DFT results

[r²SCAN] B1 Fe1 Si1(010) slab in C2/m, monoclinic, B1 Fe1 Si1-terminated, with B1 Fe1 Si1 beneath: directionally averaged tensile surface stress = -0.5 N/m
[r²SCAN] Cu1 Ga2 S4(001) slab in P-42m, tetragonal, terminated by a half-occupied layer of Cu, with 2 S beneath: directionally averaged tensile surface stress = 0.3 N/m
[r²SCAN] beta-BiNbO4(001) slab, O-terminated, with Bi beneath: directionally averaged tensile surface stress = 1.0 N/m
[r²SCAN] Mg2 O9 V4(110) slab in C2/c, monoclinic, terminated by a half-occupied layer of Mg2O3, with V2O3 beneath: directionally averaged tensile surface stress = -0.4 N/m
[r²SCAN] Ca2Au2Pb in P4/mbm, (201) surface, ending in Au over Ca: directionally averaged tensile surface stress = 0.5 N/m
[r2SCAN+rVV10] BaSbSe2F in P-1, (011) surface, ending in Ba over Se: directionally averaged tensile surface stress = 0.1 N/m
[r²SCAN] ScWN3 in R3c, (11-20) surface, ending in half a plane of N over half a plane of N and N: directionally averaged tensile surface stress = 4.9 N/m
[r²SCAN] Fe4 Ir1(100) slab in I4/m, tetragonal, Fe-terminated, with Fe and Ir beneath: directionally averaged tensile surface stress = 2.8 N/m
[r²SCAN] Al2 Ge1 Hf1(112) slab in I4/mmm, tetragonal, Al2 Ge1 Hf1-terminated, with Al2 Ge1 Hf1 beneath: directionally averaged tensile surface stress = 2.7 N/m
[r2SCAN+rVV10] Cu2 Te3 Zr1(010) slab in C2/m, monoclinic, Cu2 Te3 Zr1-terminated, with Cu2 Te3 Zr1 beneath: directionally averaged tensile surface stress = 0.1 N/m
[r²SCAN] S5 Y2 Zr1(110) slab in Pnma, orthorhombic, S-terminated, with 2 S beneath: directionally averaged tensile surface stress = 1.4 N/m
[r²SCAN] LaPdCd2 in Cmcm, (100) surface, ending in LaPdCd2 over LaPdCd2: directionally averaged tensile surface stress = 0.8 N/m
[r²SCAN] Sr13Al6Si8O in C2/m, (010) surface, ending in Sr13Al6Si8O over Sr13Al6Si8O: directionally averaged tensile surface stress = 0.5 N/m
[r²SCAN] BaTa2O6 in Pbam, (110) surface, ending in half a plane of Ba over O: directionally averaged tensile surface stress = 1.2 N/m
[r²SCAN] La1 Pt2 Sc1 Si2(10-12) slab in P-3m1, trigonal, Si-terminated, with Pt beneath: directionally averaged tensile surface stress = 1.5 N/m
[r²SCAN] HfNb2C3 in P-3m1, (10-12) surface, ending in HfNb2C3 over HfNb2C3: directionally averaged tensile surface stress = 3.3 N/m
[r²SCAN] C5 Sc1 Ta4(10-110) slab in R-3m, rhombohedral, C5 Sc1 Ta4-terminated, with C5 Sc1 Ta4 beneath: directionally averaged tensile surface stress = 3.7 N/m
[r2SCAN+rVV10] Al1 Cs1 H8 N4(001) slab in P4/n, tetragonal, terminated by 4 H, with Cs beneath: directionally averaged tensile surface stress = 0.1 N/m
[r²SCAN] Heusler Ni2HfAl(111) slab, terminated by a half-occupied layer of Al, with Ni beneath: directionally averaged tensile surface stress = 1.7 N/m
[r²SCAN] SrRh2O4 in Pmmn, (011) surface, ending in half a plane of Rh over 2 O and Sr: directionally averaged tensile surface stress = 1.3 N/m
[r²SCAN] Ta6Co16Si7 in Fm-3m, (100) surface, ending in half a plane of Si over Ta: directionally averaged tensile surface stress = 2.2 N/m
[r²SCAN] T2-MgAl2C2(0001) slab, Al-terminated, with C beneath: directionally averaged tensile surface stress = 3.7 N/m
[r²SCAN] Ba1 Pd1 Sn1(010) slab in P2_1/c, monoclinic, Pd-terminated, with BaSn beneath: directionally averaged tensile surface stress = 0.3 N/m
[r2SCAN+rVV10] As1 K3 S4(010) slab in Pnma, orthorhombic, K-terminated, with S beneath: directionally averaged tensile surface stress = 0.2 N/m